Crystal, Symmetry, System, Method, Lowest optical phonon at the zone centre (negative if imaginary) [cm⁻¹]
Ti2CuAg3, #187, (11-20)-plane biaxial strain: -1.5%, DFT (PBEsol), 33.01
ScGe, Cmcm, +1.5% shear strain between [001] and [100], r2SCAN meta-GGA, 115.5